First-principles data

Compound & Space group & Theory & Remark & Highest zone-center phonon [cm-1] \\
\hline
Au-Sn compound Au$_{7}$Sn & Fm$\bar{3}$m, #225 & r2SCAN & without LO-TO splitting & 135 \\